Q: What does r2SCAN give for the (101) face of orthorhombic Al1 Ca2 Mn1 O5 in Ima2 (Ca-terminated, with O beneath)?
A: The workfunction is 2.35 eV.

Task: estimate the r2SCAN result for the (100) face of cubic Al2 N1 Nb3 in P4132 (Nb-terminated, with Al beneath).
Answer: workfunction 3.83 eV

Q: What does r2SCAN give for the (001) face of orthorhombic Cu2 Ge1 S2 Te2 Zn1 in Fmm2 (terminated by a half layer of Cu, with 2 S beneath)?
A: The workfunction is 4.87 eV.

Task: estimate the r2SCAN result for the (001) face of tetragonal P1 Pd5 Zn1 in P4/mmm (PdZn-terminated, with 2 Pd beneath).
Answer: workfunction 4.44 eV